First-principles data

r²SCAN+rVV10 gives P-3m1 Ti2O(0001) on P63/mmc MoTe2(0001) (remark: this method failed a lab check: work of separation) a work of separation of 1.73 J/m².
r²SCAN+rVV10 gives AgGaSe$_{2}$ (110) [I-42d] with a NaF (100) [Fm-3m] overlayer a work of separation of 0.240 J/m², a shortest distance across of 1.90 Å and an interface dipole of -1.47 eV.
r²SCAN+rVV10 predicts that BN (111)B [F-43m] with a Co (0001) [P6$_{3}$/mmc] overlayer (remark: this method failed a lab check: work of separation) has a work of separation of 2.98 J/m².
r²SCAN+rVV10 predicts that AgAlO$_{2}$ (11-20) [P6$_{3}$/mmc] with a ZnSiN$_{2}$ (100) [Pna2$_{1}$] overlayer, coincidence cell 2 has a work of separation of 2.27 J/m², a shortest distance across of 1.68 Å and an interface dipole of 0.758 eV.
r²SCAN+rVV10 gives BN (0001) [P6$_{3}$/mmc] with a MoC (11-20) [P-6m2] overlayer (remark: this method failed a lab check: work of separation) a work of separation of 0.475 J/m².
r²SCAN+rVV10 predicts that Ta (110) on rhombohedral perovskite-structured LaAlO$_{3}$ (11−20) (remark: this method failed a lab check: a work of adhesion's change between two substrates) has a work of separation of 2.05 J/m², a work of adhesion (at most twice the metal's surface energy) of 2.05 J/m² and a contact angle of 106 degrees.
r²SCAN+rVV10 predicts that MgTiO$_{3}$ (0001) [R-3] with a Co (10-11) [P6$_{3}$/mmc] overlayer, coincidence cell 2 (remark: this method failed a lab check: work of separation) has a work of separation of 1.31 J/m².
r²SCAN+rVV10 gives Te$_{2}$O$_{5}$ (10-1) [P2$_{1}$] with a ZrO$_{2}$ (111) [Fm-3m] overlayer a work of separation of 1.27 J/m², a shortest distance across of 1.90 Å and an interface dipole of -0.558 eV.